DFT results

| compound | case | theory | remark | ε(-1/-2) − E_VBM, GaAs [eV] |
|---|---|---|---|---|
| a Ga vacancy near the interface of HfO2 on GaAs(110) | 5.0 Å into the GaAs from interface 2, the lower (110) face of GaAs against HfO2, at a site bonded to 4 As | r2SCAN meta-GGA | one site in one model; a metastable level in HSE06; a broken-symmetry spin state; the same calculation in HSE06 missed its lab check | 0.18 |